Within WC, a neutral V_{Br} center in ordered LiCl₀.₅Br₀.₅ in P4̄m2 (relative to the pure elements, supercell of 32 atoms) (remark: doubtful: it includes the strain energy of another functional's geometry) is found to have a formation energy of 4.17 eV.

A neutral V_{Pb} center (site 1 of 4) in Mg₃Pb₄S₃Se₄ in R3m (relative to the pure elements, supercell of 42 atoms) was studied in r2SCAN+SOC (remark: doubtful: it includes the strain energy of another functional's geometry), where its formation energy equals 1.62 eV.

A neutral As interstitial in Co4AsSb3 in Pmm2 (32-atom cell, from the pure elements) was studied in HSE (remark: doubtful: it includes the strain energy of another functional's geometry), where its formation energy equals 3.08 eV.

Within r²SCAN, a neutral Nb_{Sb} center in GeNb₂SiSb₂ in P4̄m2 (relative to the pure elements, supercell of 24 atoms) is found to have a formation energy of 2.44 eV.

A neutral V_{N} center (site 1 of 2) in CsKNiC₄N₄ in C2/c (relative to the pure elements, supercell of 44 atoms) was studied in r²SCAN, where its formation energy equals 3.34 eV.

Within GGA-PBEsol, a neutral Hg_{Cu} center in Cu₂HgO₄ in I4₁/amd (relative to the pure elements, supercell of 28 atoms) is found to have a formation energy of 1.64 eV.

Within r²SCAN, a neutral V vacancy in Ba2V2O5 in P4/mmm (36-atom cell, from the pure elements) (remark: doubtful: the cells may be in different spin or electronic states, so their differences needn't come from the stated change) is found to have a formation energy of -0.29 eV.

Within PET-MAD-S 1.6 (machine-learned potential), a neutral In interstitial in In2GaTe3 in P-3m1 (24-atom cell, from the pure elements) is found to have a formation energy of 1.26 eV.

Within MS1, a neutral Sn-on-Te antisite in SrSnSeTe in Pmm2 (32-atom cell, from the pure elements) (remark: doubtful: it includes the strain energy of another functional's geometry) is found to have a formation energy of 2.73 eV.

Within BEEF-vdW, a neutral Ra vacancy in Ra2MgF6 in I4/mmm (45-atom cell, from the pure elements) (remark: doubtful: it includes the strain energy of another functional's geometry) is found to have a formation energy of 12.38 eV.

A neutral V_{S} center (site 1 of 6) in BaBS₃ in P1 (relative to the pure elements, supercell of 30 atoms) was studied in GGA-PBEsol, where its formation energy equals 2.12 eV.

Within GGA-PBEsol, a neutral V_{Ge} center in Ta₃Ge₂ in P4/mbm (30-atom supercell, Ge-rich conditions) is found to have a formation energy of 1.53 eV.